First-principles data

r2SCAN meta-GGA predicts that Hf3Nb2Ge3 (P63/mcm) has a free-carrier plasma energy without interband screening of 2.84 eV, a minimum unscreened ħω_p over polarizations of 2.17 eV, a first (lowest) plasmon energy of 19.35 eV, a percentage of solar radiation absorbed by an opaque slab of 46 %, a T_vis of a 10 nm film of 20 % and a hyperbolic window width of 0.00 eV.
r2SCAN+rVV10 predicts that Bi3Ca9N2 (P-3m1) has a Fermi-level DOS including spin-orbit effects of 0.23 per eV per atom.
r2SCAN meta-GGA predicts that Y2La3 (R-3m) has a ratio of absorption cross-section to particle volume for a small sphere suspended in water at wavelengths of 400 to 700 nm of 16 μm²/μm³ and a ratio of absorption cross-section to particle volume for a small sphere suspended in water at wavelengths of 700 to 1350 nm of 4.3 μm²/μm³.
r2SCAN meta-GGA gives Sn4Cu3NiSr2 (P-4m2) a free-carrier plasma energy without interband screening of 5.10 eV, a minimum unscreened ħω_p over polarizations of 2.88 eV, a first (lowest) plasmon energy of 12.31 eV, a negative of the ratio of the real to the imaginary part of the permittivity at 633 nm of 0.70, a percentage of solar radiation absorbed by an opaque slab of 37 % and a T_vis of a 10 nm film of 43 %.